According to r2SCAN with a full core hole, an O atom (neighbours Ga at 1.99 Å (which has 5 O), In at 2.06 Å (4 O), In at 2.07 Å (5 O); 3.16 Å from the defect) at an O vacancy (charge 0; the missing O was bonded to 2 In, 1 Ga and 1 Zn; nearest metals Zn at 1.8 Å, In at 1.9 Å, In at 2.7 Å, Ga at 3.3 Å and Ga at 3.5 Å) in amorphous phase of InGaZnO4 (270 K/ps quench) (1 eV broadening applied, energy calibrant: measured ZnO peak) (remark: such values missed their lab check; a learned potential made the glass; includes a lasting rearrangement of the glass) has an O K-edge onset energy (σ = 0.25 Mb) of 531.32 eV, a spectral centroid Ec of the oxygen K-edge absorption in the range 528 to 548 eV of 538.51 eV, a X-ray absorption peak energy Ep (O K edge, 1st of 3 peaks) of 532.7 eV, an absorption peak position E_peak at the O K edge (peak 2 of 3) of 535.3 eV and an energy of the 3rd of 3 peaks in the O K-edge XAS spectrum of 539.8 eV.